Computed values

formula; case; theory; remark; principal component of A(⁶¹Ni) with the smallest absolute value [MHz]; ⁶¹Ni principal hyperfine coupling constant of intermediate magnitude [MHz]; largest-magnitude principal value of the ⁶¹Ni hyperfine tensor [MHz]; core spin-polarization part of the ⁶¹Ni Fermi contact interaction [MHz]
diamond cubic Si; defect pair of substitutional sulfur and a nickel interstitial, charge +1, spin 1/2, about C1 symmetry, nucleus: Ni with 1 S at 2.22 Å and 5 Si at 2.28 to 2.57 Å, part of the defect and with the most spin; DFT-HSE06; "transition-metal guests' couplings missed their lab check; much of the isotropic part may be the PAW potential's error; the orbital term is left out, and may be large"; -67.3; -127; -136; 20.1